When Zr(Y) in bixbyite Y2O3 (Y site (6 × O, 2.25–2.33 Å), q = -1) is calculated with r2SCAN, the mean Bader charge per atom for 2 Y atoms lying 3.6 Å from the defect center is 2.10 e, the Bader charge of one Y atom 3.7 Å from the defect center is 2.21 e, the Bader charge of one Y atom 3.8 Å from the defect center is 2.20 e, the Bader charge of one O atom 4.0 Å from the defect center is -1.47 e, the Bader charge of one O atom 4.3 Å from the defect center is -1.46 e and the Bader charge of one Y atom 4.4 Å from the defect center is 2.19 e.